Calculated properties

At the LAK on r2SCAN geometries level, an O atom (bonded to 3 In; 2.87 Å from the defect) at an O vacancy with one H 2.8 Å away (charge -1; as H on metal; the missing O was bonded to 2 In and 2 Ga; the metals nearest to the vacant site are In at 1.8 Å, Ga at 1.9 Å, In at 2.2 Å, Ga at 2.5 Å and Ga at 3.6 Å) in amorphous In-Ga oxide (In:Ga = 2:1) (remark: such values missed their lab check; a learned potential made the glass; metals trap two of the electrons, and in HSE06 such forms are almost never as stable as charge +1; includes a lasting rearrangement of the glass) shows a quadrupole coupling C_Q of ¹⁷O of 4.50 MHz.

At the DFT (r2SCAN) level, an O atom (bonded to 3 Ga at 1.84 to 1.96 Å) in amorphous In-Ga oxide (In:Ga = 1:2) (defect-free, quenched sample 8) (remark: such values missed their lab check; a learned potential made the glass) shows a quadrupole coupling C_Q of ¹⁷O of 6.00 MHz and a field-gradient asymmetry η of 0.21.

According to DFT (r2SCAN), an O atom (of a hydroxyl; neighbours In at 2.05 Å (which has 4 O), In at 2.18 Å (6 O); H at 0.978 Å; 0.98 Å from the defect) at interstitial H (charge -1; as a hydroxyl; nearest metals In at 2.7 Å, In at 2.7 Å, In at 2.9 Å, In at 3.3 Å and In at 3.3 Å) in amorphous indium zinc oxide with an atomic In:Zn ratio of 5:1 (remark: such values missed their lab check; a learned potential made the glass; metals trap two of the electrons, and in HSE06 such forms are almost never as stable as charge +1; includes a lasting rearrangement of the glass; the sign means little, as η is near 1) has a quadrupole coupling C_Q of ¹⁷O of -6.83 MHz and a field-gradient asymmetry η of 1.

At the LAK on r2SCAN geometries level, an O atom (bonded to 2 Ga and 2 Zn; to 2 Ga and 1 Zn without the defect; 2.60 Å from the defect) at an O vacancy holding one H (charge -1; as H on metal; the missing O was bonded to 2 Ga and 1 Zn; nearest metals Ga at 1.4 Å, Zn at 1.8 Å, Ga at 2.2 Å, Ga at 3.1 Å and Ga at 3.2 Å) in amorphous gallium zinc oxide with an atomic Ga:Zn ratio of 2:1 (remark: such values missed their lab check; a learned potential made the glass; metals trap two of the electrons) shows a quadrupole coupling C_Q of ¹⁷O of 3.25 MHz.

According to HSE06 on r2SCAN geometries, an O atom (bonded to 1 Ga and 2 Zn at 1.84 to 1.92 Å) in amorphous gallium zinc oxide with an atomic Ga:Zn ratio of 1:1 (melt-quench model no. 6, without defects) (remark: such values missed their lab check; a learned potential made the glass) has a quadrupole coupling C_Q of ¹⁷O of 5.16 MHz.

According to HSE06 on r2SCAN geometries, an O atom (bonded to 4 In at 2.10 to 2.28 Å) in amorphous form of In$_{2}$O$_{3}$ (melt-quench model no. 6, without defects) (remark: such values missed their lab check; a learned potential made the glass) has a quadrupole coupling C_Q of ¹⁷O of -2.59 MHz.

At the LAK on r2SCAN geometries level, an O atom (bonded to 1 Ga and 2 Zn; 2.08 Å from the defect) at an O vacancy (charge 0; the missing O was bonded to 3 Ga; nearest metals Ga at 2.2 Å, Ga at 2.3 Å, Ga at 2.3 Å, Zn at 2.8 Å and Ga at 3.1 Å) in amorphous In-Ga-Zn oxide (In:Ga:Zn = 1:4:1) (remark: such values missed their lab check; a learned potential made the glass; includes a lasting rearrangement of the glass) shows a quadrupole coupling C_Q of ¹⁷O of 5.01 MHz.

At the LAK on r2SCAN geometries level, an O atom (bonded to 1 Ga and 2 Zn; 2.77 Å from the defect) at an O vacancy (charge +2; the missing O was bonded to 1 Ga and 2 Zn; nearest metals Zn at 2.3 Å, Zn at 2.4 Å, Ga at 2.5 Å, Zn at 2.9 Å and Ga at 3.0 Å) in non-crystalline In–Ga–Zn oxide with [In]:[Ga]:[Zn] = 1:3:6 (remark: such values missed their lab check; a learned potential made the glass) shows a quadrupole coupling C_Q of ¹⁷O of 4.74 MHz.

At the LAK on r2SCAN geometries level, an O atom (bonded to 1 Ga and 3 Zn; 2.92 Å from the defect) at an O vacancy holding one H (charge -1; as H on metal; the missing O was bonded to 2 Ga and 1 Zn; nearest metals Zn at 1.8 Å, Ga at 1.9 Å, Ga at 2.1 Å, Zn at 2.7 Å and Ga at 3.4 Å) in amorphous Ga-Zn oxide (Ga:Zn = 1:2) (remark: such values missed their lab check; a learned potential made the glass; metals trap two of the electrons, and in HSE06 such forms are almost never as stable as charge +1) shows a quadrupole coupling C_Q of ¹⁷O of -1.48 MHz.

At the DFT (r2SCAN) level, an O atom (bonded to 3 Ga; 2.73 Å from the defect) at an O vacancy holding one H (charge -1; as H on metal; the missing O was bonded to 3 Ga; nearest metals Ga at 1.4 Å, Ga at 1.9 Å, Ga at 2.0 Å, Ga at 3.2 Å and Ga at 3.5 Å) in amorphous In-Ga oxide (In:Ga = 1:5) (remark: such values missed their lab check; a learned potential made the glass; metals trap two of the electrons, and in HSE06 such forms are almost never as stable as charge +1) shows a quadrupole coupling C_Q of ¹⁷O of 5.26 MHz and a field-gradient asymmetry η of 0.25.

At the HSE06 on r2SCAN geometries level, an O atom (bonded to 3 Ga; 2.81 Å from the defect) at an O vacancy (charge 0; the missing O was bonded to 2 Ga and 1 Zn; nearest metals Zn at 1.6 Å, Ga at 1.7 Å, Ga at 1.7 Å, Ga at 3.2 Å and Ga at 3.7 Å) in amorphous Ga-Zn oxide (Ga:Zn = 5:1) (remark: such values missed their lab check; a learned potential made the glass) shows a quadrupole coupling C_Q of ¹⁷O of 4.93 MHz.

At the DFT (r2SCAN) level, an O atom (bonded to 2 In and 1 Ga at 1.85 to 2.11 Å) in amorphous indium gallium oxide with an atomic In:Ga ratio of 3:1 (melt-quench model no. 8, without defects) (remark: such values missed their lab check; a learned potential made the glass) shows a quadrupole coupling C_Q of ¹⁷O of 5.75 MHz and a field-gradient asymmetry η of 0.23.